With r²SCAN+rVV10, we obtain for MnSn2 (space group I4/mcm) a crystal density of 7.84 g/cc, an energy relative to competing phases of 14 meV atom⁻¹, a cohesive energy of the solid of 3.50 eV/atom and a DOS at the Fermi level of 0.36 per eV per atom.